Relaxed structures from a DFT study of Si on Ga's site at the As core of the Lomer edge dislocation in GaAs (F-43m)

They can include metastable forms and reference structures, such as a clean host or a free molecule. Learned potentials proposed many of the starting structures, and made any amorphous part.

The defect in the dipole's cell (As280Ga279Si), relaxed in r2SCAN:
560
Lattice="19.9079 -20.1493 -2.0116 19.9108 20.1493 1.9971 0 0 16.0337" pbc="T T T"
Ga 19.968 -17.988 -0.014
As 22.063 -16.556 -0.01
As 18.124 -16.46 0.002
Ga 24.441 -12.285 -0.01
Ga 20.456 -12.239 -0.007
Ga 16.552 -12.144 -0.011
Ga 12.637 -11.977 -0.007
As 26.516 -10.888 -0.01
As 18.538 -10.752 -0.008
As 22.466 -10.806 -0.009
As 10.619 -10.671 -0.004
As 14.644 -10.675 -0.008
Ga 8.626 -6.672 -0.002
Ga 12.602 -6.672 -0.007
Ga 16.507 -6.563 -0.008
Ga 20.379 -6.476 -0.009
Ga 24.39 -6.466 -0.01
Ga 28.471 -6.392 -0.011
Ga 32.558 -6.379 -0.011
As 10.615 -5.363 -0.004
As 6.719 -5.223 -0.002
As 14.51 -5.223 -0.006
As 18.363 -5.036 -0.008
As 22.326 -5.026 -0.009
As 26.362 -4.975 -0.01
As 34.676 -4.974 -0.011
As 30.503 -4.875 -0.012
Ga 9.399 -1.241 -0.005
Ga 11.833 -1.242 -0.002
Si 31.654 -1.209 -0.011
Ga 5.553 -0.821 -0.002
Ga 15.682 -0.822 -0.006
Ga 1.542 -0.728 -0.001
Ga 19.701 -0.74 -0.007
Ga 23.749 -0.688 -0.008
Ga 27.92 -0.632 -0.01
Ga 37.268 -0.587 -0.015
Ga 36.017 2.238 1.904
As 19.545 -19.395 1.987
Ga 18.315 -15.073 2.005
Ga 22.268 -15.138 1.996
As 20.347 -13.655 2.001
As 24.355 -13.738 1.994
As 16.48 -13.516 1.996
Ga 18.539 -9.36 1.995
Ga 22.466 -9.363 1.996
Ga 26.505 -9.4 1.995
Ga 10.616 -9.329 1.999
Ga 14.634 -9.331 1.996
As 8.606 -8.014 2.002
As 12.627 -8.014 1.998
As 16.585 -7.93 1.997
As 20.478 -7.899 1.996
As 24.472 -7.928 1.995
As 28.508 -7.887 1.997
Ga 10.611 -4.032 2
Ga 6.835 -3.862 2.003
Ga 14.39 -3.862 1.998
Ga 18.167 -3.624 1.996
Ga 22.139 -3.594 1.995
Ga 26.227 -3.516 1.995
Ga 34.818 -3.483 1.965
Ga 30.508 -3.395 2.02
As 8.787 -2.516 1.998
As 12.44 -2.518 2.003
As 5.111 -2.213 2.001
As 16.116 -2.213 1.999
As 20.054 -2.146 1.997
As 24.063 -2.116 1.994
As 32.728 -2.071 1.993
As 36.977 -2.082 1.963
As 28.23 -2.04 2.006
Ga 8.191 1.908 2
Ga 13.047 1.907 2.001
Ga 4.066 2.102 2.002
Ga 17.182 2.097 1.999
Ga 21.199 2.147 1.996
Ga 25.14 2.201 1.983
Ga 32.309 2.618 1.987
Ga 28.799 2.693 1.993
As 10.622 3.103 2.001
As 6.252 3.467 2
As 14.994 3.461 2.002
As 19.102 3.583 2
As 23.077 3.638 1.997
As 26.773 3.94 1.998
As 34.311 3.919 1.991
As 30.576 4.24 1.977
Ga 8.606 7.716 2.001
Ga 12.635 7.717 2.001
Ga 16.707 7.864 2
Ga 20.698 7.901 1.999
Ga 24.594 8.011 1.997
Ga 28.518 8.166 1.992
As 10.619 9.239 2.001
As 14.63 9.263 2
As 18.684 9.337 2
As 22.607 9.399 1.998
As 26.509 9.469 1.996
Ga 24.632 13.588 1.997
Ga 16.748 13.69 1.999
Ga 20.757 13.68 1.998
As 18.809 15.13 1.998
As 22.775 15.113 1.997
As 35.432 0.857 3.946
Ga 19.942 -18.003 3.995
As 22.041 -16.565 3.996
As 18.07 -16.505 3.996
Ga 24.438 -12.286 3.999
Ga 20.453 -12.241 4.004
Ga 16.549 -12.141 3.999
Ga 12.634 -11.979 4.002
As 26.514 -10.89 3.999
As 18.536 -10.752 4
As 22.464 -10.807 4.001
As 10.618 -10.671 4.003
As 14.64 -10.675 4.001
Ga 8.625 -6.673 4.007
Ga 12.601 -6.673 4.002
Ga 16.506 -6.562 4.001
Ga 20.377 -6.475 3.999
Ga 24.386 -6.468 3.999
Ga 28.461 -6.403 4.012
Ga 32.571 -6.382 3.999
As 10.614 -5.364 4.005
As 6.719 -5.223 4.006
As 14.509 -5.223 4.003
As 18.363 -5.035 4.001
As 22.325 -5.026 3.999
As 26.36 -4.98 3.998
As 34.673 -4.957 3.979
As 30.497 -4.901 4.013
Ga 9.395 -1.241 4.003
Ga 11.83 -1.242 4.006
Ga 5.545 -0.822 4.005
Ga 15.682 -0.822 4.003
Ga 1.526 -0.736 4.003
Ga 19.7 -0.741 4.001
Ga 23.739 -0.698 3.998
Ga 37.296 -0.688 3.983
Ga 27.824 -0.628 3.996
Ga 33.234 -0.618 3.968
As 7.746 0.525 4.002
As 13.485 0.523 4.006
As 3.672 0.697 4.003
As 17.56 0.694 4.003
As 21.593 0.747 4.001
As 25.629 0.822 3.998
As 29.282 1.344 3.993
As 31.769 1.339 4.01
Ga 10.621 4.632 4.005
Ga 6.411 4.909 4.005
Ga 14.83 4.907 4.005
Ga 18.885 5.007 4.003
Ga 22.854 5.053 4.001
Ga 26.682 5.309 4
Ga 34.377 5.299 3.984
Ga 30.548 5.556 3.979
As 8.588 6.21 4.005
As 12.654 6.21 4.005
As 16.795 6.408 4.005
As 20.815 6.477 4.004
As 24.667 6.636 4.002
As 28.535 6.823 3.99
As 32.543 6.839 3.994
Ga 10.617 10.744 4.006
Ga 14.637 10.756 4.004
Ga 18.677 10.786 4.004
Ga 22.602 10.793 4.002
Ga 26.511 10.816 4
As 16.669 12.224 4.003
As 24.559 12.217 4.001
As 12.627 12.269 4.005
As 20.662 12.253 4.002
Ga 22.967 16.528 4.001
Ga 18.984 16.575 3.994
As 21.083 18.009 3.996
As 19.544 -19.399 6.004
Ga 18.291 -15.098 6.003
Ga 22.257 -15.144 6.002
As 20.33 -13.671 6.002
As 24.347 -13.743 6
As 16.478 -13.514 6.005
Ga 18.538 -9.359 6.004
Ga 22.466 -9.362 6.002
Ga 26.501 -9.405 6.007
Ga 10.615 -9.33 6.008
Ga 14.632 -9.33 6.005
As 8.606 -8.015 6.011
As 12.626 -8.014 6.006
As 16.583 -7.93 6.005
As 20.477 -7.898 6.004
As 24.472 -7.928 6.003
As 28.506 -7.895 6.01
Ga 10.612 -4.032 6.009
Ga 6.835 -3.862 6.011
Ga 14.39 -3.862 6.006
Ga 18.168 -3.624 6.005
Ga 22.14 -3.596 6.003
Ga 26.231 -3.523 6.001
Ga 34.822 -3.52 5.995
Ga 30.527 -3.381 5.994
As 8.787 -2.516 6.006
As 12.44 -2.517 6.012
As 5.111 -2.214 6.01
As 16.116 -2.213 6.007
As 20.056 -2.146 6.005
As 24.067 -2.117 6.003
As 36.979 -2.108 5.993
As 28.23 -2.026 6.002
As 32.824 -2.024 5.986
Ga 8.183 1.906 6.008
Ga 13.046 1.907 6.009
Ga 4.05 2.098 6.009
Ga 17.181 2.097 6.007
Ga 21.197 2.146 6.005
Ga 25.134 2.205 6.003
Ga 35.917 2.198 5.978
Ga 28.796 2.68 5.999
Ga 32.265 2.683 6.005
As 10.618 3.102 6.009
As 6.241 3.463 6.007
As 14.993 3.461 6.01
As 19.101 3.582 6.008
As 23.073 3.64 6.007
As 26.774 3.935 6.003
As 34.286 3.938 5.998
As 30.529 4.278 5.999
Ga 8.605 7.715 6.01
Ga 12.635 7.716 6.009
Ga 16.707 7.864 6.009
Ga 20.698 7.901 6.007
Ga 24.593 8.011 6.006
Ga 28.519 8.162 5.995
As 10.619 9.237 6.01
As 14.63 9.263 6.009
As 18.684 9.337 6.008
As 22.607 9.399 6.007
As 26.51 9.467 6.002
Ga 24.633 13.586 6.006
Ga 16.745 13.696 6.001
Ga 20.755 13.682 6.004
As 18.808 15.135 5.999
As 22.776 15.113 6.005
Ga 19.942 -18.003 8.013
As 22.04 -16.565 8.006
As 18.069 -16.505 8.01
Ga 24.435 -12.29 8.004
Ga 20.452 -12.242 8.001
Ga 16.549 -12.141 8.011
Ga 12.634 -11.979 8.012
As 26.511 -10.898 8.005
As 18.536 -10.752 8.007
As 22.463 -10.809 8.003
As 10.618 -10.671 8.014
As 14.64 -10.675 8.009
Ga 8.626 -6.673 8.016
Ga 12.602 -6.673 8.01
Ga 16.507 -6.562 8.009
Ga 20.378 -6.476 8.008
Ga 24.388 -6.469 8.006
Ga 28.472 -6.387 8.006
Ga 32.582 -6.383 8.005
As 10.615 -5.364 8.013
As 6.72 -5.223 8.015
As 14.509 -5.223 8.011
As 18.364 -5.035 8.009
As 22.327 -5.026 8.008
As 26.364 -4.976 8.007
As 34.687 -4.973 8.005
As 30.527 -4.862 8.005
Ga 9.395 -1.241 8.012
Ga 11.83 -1.241 8.014
Ga 5.543 -0.822 8.014
Ga 15.682 -0.822 8.011
Ga 1.527 -0.74 8.015
Ga 19.7 -0.742 8.01
Ga 23.738 -0.699 8.009
Ga 37.308 -0.697 8.003
Ga 27.829 -0.626 8.007
Ga 33.231 -0.629 8.005
As 7.744 0.524 8.011
As 13.484 0.523 8.014
As 3.669 0.696 8.014
As 17.56 0.694 8.012
As 21.593 0.746 8.01
As 25.63 0.819 8.009
As 35.421 0.827 8.002
As 29.285 1.346 8.006
As 31.771 1.342 8.005
Ga 10.619 4.63 8.013
Ga 6.405 4.907 8.012
Ga 14.83 4.906 8.014
Ga 18.884 5.006 8.012
Ga 22.851 5.055 8.011
Ga 26.682 5.306 8.008
Ga 34.377 5.305 8.004
Ga 30.53 5.577 8.006
As 8.584 6.207 8.012
As 12.653 6.208 8.013
As 16.795 6.407 8.013
As 20.813 6.478 8.013
As 24.667 6.634 8.01
As 28.52 6.839 8.007
As 32.538 6.839 8.004
Ga 10.62 10.742 8.014
Ga 14.641 10.754 8.013
Ga 18.678 10.787 8.011
Ga 22.601 10.795 8.01
Ga 26.514 10.811 8.009
As 16.67 12.228 8.008
As 24.562 12.214 8.009
As 12.632 12.267 8.014
As 20.661 12.256 8.009
Ga 22.968 16.526 8.009
Ga 18.996 16.561 8.007
As 21.083 18.006 8.006
As 19.545 -19.395 10.02
Ga 18.315 -15.074 10.001
Ga 22.267 -15.139 10.009
As 20.347 -13.656 10.004
As 24.354 -13.74 10.008
As 16.479 -13.516 10.013
Ga 18.539 -9.36 10.012
Ga 22.465 -9.365 10.008
Ga 26.501 -9.406 10.004
Ga 10.616 -9.329 10.018
Ga 14.634 -9.331 10.013
As 8.606 -8.014 10.02
As 12.627 -8.014 10.015
As 16.585 -7.93 10.013
As 20.478 -7.899 10.012
As 24.471 -7.93 10.009
As 28.506 -7.895 10.001
Ga 10.612 -4.032 10.017
Ga 6.835 -3.862 10.02
Ga 14.39 -3.862 10.014
Ga 18.169 -3.624 10.013
Ga 22.141 -3.596 10.013
Ga 26.231 -3.524 10.013
Ga 34.822 -3.52 10.015
Ga 30.527 -3.38 10.017
As 8.787 -2.516 10.015
As 12.44 -2.517 10.02
As 5.111 -2.214 10.019
As 16.117 -2.213 10.016
As 20.056 -2.146 10.014
As 24.067 -2.117 10.013
As 36.979 -2.109 10.012
As 28.23 -2.026 10.011
As 32.824 -2.024 10.024
Ga 8.183 1.906 10.017
Ga 13.046 1.907 10.018
Ga 4.05 2.098 10.019
Ga 17.181 2.096 10.016
Ga 21.197 2.146 10.015
Ga 25.134 2.205 10.016
Ga 35.917 2.198 10.026
Ga 28.796 2.68 10.014
Ga 32.265 2.683 10.005
As 10.618 3.102 10.017
As 6.241 3.463 10.016
As 14.993 3.461 10.018
As 19.101 3.582 10.017
As 23.073 3.64 10.015
As 26.774 3.935 10.012
As 34.286 3.937 10.009
As 30.529 4.278 10.012
Ga 8.605 7.713 10.016
Ga 12.636 7.715 10.017
Ga 16.709 7.863 10.017
Ga 20.697 7.903 10.017
Ga 24.592 8.012 10.013
Ga 28.519 8.162 10.019
As 10.62 9.235 10.017
As 14.632 9.261 10.017
As 18.684 9.34 10.017
As 22.606 9.401 10.014
As 26.51 9.467 10.017
Ga 24.634 13.586 10.013
Ga 16.755 13.684 10.016
Ga 20.76 13.679 10.015
As 18.813 15.13 10.015
As 22.777 15.113 10.013
Ga 19.968 -17.989 12.022
As 22.063 -16.557 12.013
As 18.124 -16.461 12.005
Ga 24.44 -12.285 12.012
Ga 20.456 -12.239 12.012
Ga 16.552 -12.144 12.02
Ga 12.637 -11.977 12.021
As 26.516 -10.89 12.013
As 18.538 -10.752 12.016
As 22.466 -10.806 12.012
As 10.619 -10.671 12.022
As 14.644 -10.675 12.017
Ga 8.625 -6.672 12.024
Ga 12.602 -6.672 12.019
Ga 16.507 -6.563 12.017
Ga 20.378 -6.476 12.016
Ga 24.386 -6.47 12.014
Ga 28.46 -6.404 12
Ga 32.571 -6.383 12.011
As 10.615 -5.363 12.021
As 6.719 -5.223 12.023
As 14.51 -5.223 12.019
As 18.363 -5.036 12.018
As 22.325 -5.027 12.017
As 26.36 -4.981 12.015
As 34.673 -4.957 12.032
As 30.497 -4.903 11.996
Ga 9.396 -1.241 12.02
Ga 11.831 -1.241 12.023
Ga 5.545 -0.822 12.024
Ga 15.682 -0.822 12.02
Ga 1.526 -0.736 12.027
Ga 19.7 -0.741 12.019
Ga 23.739 -0.698 12.019
Ga 37.296 -0.688 12.022
Ga 27.823 -0.628 12.018
Ga 33.233 -0.617 12.042
As 7.746 0.525 12.021
As 13.485 0.523 12.023
As 3.672 0.697 12.024
As 17.56 0.694 12.02
As 21.593 0.747 12.019
As 25.629 0.822 12.021
As 29.282 1.344 12.019
As 31.768 1.339 12.001
Ga 10.621 4.631 12.021
Ga 6.41 4.908 12.02
Ga 14.831 4.906 12.022
Ga 18.885 5.007 12.021
Ga 22.853 5.054 12.021
Ga 26.681 5.31 12.015
Ga 34.376 5.299 12.023
Ga 30.548 5.556 12.033
As 8.588 6.209 12.021
As 12.655 6.209 12.021
As 16.796 6.408 12.022
As 20.815 6.477 12.021
As 24.667 6.637 12.017
As 28.535 6.823 12.024
As 32.543 6.839 12.014
Ga 10.62 10.741 12.02
Ga 14.641 10.754 12.02
Ga 18.677 10.788 12.023
Ga 22.601 10.794 12.02
Ga 26.511 10.816 12.019
As 16.67 12.228 12.025
As 24.559 12.217 12.019
As 12.632 12.267 12.02
As 20.661 12.256 12.021
Ga 22.969 16.526 12.018
Ga 18.996 16.561 12.022
As 21.083 18.006 12.019
As 35.432 0.856 12.058
As 19.572 -19.385 14.021
Ga 18.324 -15.069 14.02
Ga 22.272 -15.135 14.019
As 20.353 -13.65 14.019
As 24.359 -13.736 14.018
As 16.478 -13.521 14.021
Ga 18.54 -9.36 14.02
Ga 22.467 -9.364 14.019
Ga 26.505 -9.4 14.018
Ga 10.617 -9.329 14.025
Ga 14.635 -9.331 14.021
As 8.606 -8.014 14.028
As 12.628 -8.014 14.023
As 16.585 -7.931 14.022
As 20.479 -7.899 14.02
As 24.472 -7.928 14.019
As 28.508 -7.887 14.016
Ga 10.611 -4.032 14.025
Ga 6.835 -3.861 14.028
Ga 14.391 -3.862 14.023
Ga 18.168 -3.624 14.022
Ga 22.139 -3.594 14.022
Ga 26.227 -3.517 14.018
Ga 34.815 -3.484 14.045
Ga 30.508 -3.398 13.988
As 8.787 -2.515 14.023
As 12.44 -2.517 14.028
As 5.111 -2.213 14.028
As 16.116 -2.213 14.024
As 20.054 -2.146 14.023
As 24.063 -2.116 14.023
As 32.726 -2.07 14.018
As 36.975 -2.083 14.043
As 28.23 -2.041 14.008
Ga 8.191 1.908 14.025
Ga 13.048 1.907 14.026
Ga 4.066 2.102 14.027
Ga 17.182 2.097 14.024
Ga 21.199 2.147 14.024
Ga 25.141 2.201 14.036
Ga 32.309 2.618 14.023
Ga 28.798 2.694 14.02
As 10.622 3.103 14.025
As 6.252 3.466 14.024
As 14.994 3.461 14.027
As 19.102 3.583 14.025
As 23.078 3.638 14.024
As 26.773 3.94 14.017
As 34.311 3.918 14.016
As 30.576 4.24 14.035
Ga 8.606 7.715 14.025
Ga 12.636 7.716 14.025
Ga 16.708 7.864 14.026
Ga 20.698 7.901 14.025
Ga 24.594 8.011 14.023
Ga 28.517 8.166 14.023
As 10.62 9.238 14.025
As 14.631 9.263 14.025
As 18.685 9.337 14.026
As 22.607 9.399 14.023
As 26.509 9.469 14.023
Ga 24.632 13.587 14.023
Ga 16.745 13.696 14.032
Ga 20.755 13.682 14.026
As 18.808 15.135 14.03
As 22.775 15.114 14.023
Ga 36.017 2.238 14.099
As 7.752 0.526 16.028
As 13.485 0.523 16.031
As 3.686 0.701 16.031
As 17.56 0.694 16.029
As 21.595 0.746 16.027
As 25.653 0.809 16.026
As 35.395 0.904 16.018
As 31.81 1.215 16.022
As 29.299 1.384 16.023
Ga 10.622 4.632 16.03
Ga 6.414 4.91 16.029
Ga 14.831 4.907 16.03
Ga 18.885 5.007 16.029
Ga 22.853 5.054 16.028
Ga 26.685 5.307 16.025
Ga 34.373 5.292 16.02
Ga 30.544 5.564 16.023
As 8.59 6.211 16.03
As 12.655 6.21 16.03
As 16.796 6.408 16.03
As 20.815 6.477 16.029
As 24.669 6.634 16.026
As 28.532 6.827 16.024
As 32.545 6.84 16.021
Ga 10.617 10.744 16.029
Ga 14.637 10.756 16.03
Ga 18.677 10.786 16.03
Ga 22.602 10.793 16.028
Ga 26.511 10.817 16.026
As 16.67 12.224 16.03
As 24.559 12.217 16.026
As 12.627 12.269 16.029
As 20.662 12.253 16.028
Ga 22.966 16.528 16.027
Ga 18.983 16.575 16.035
As 21.082 18.009 16.029
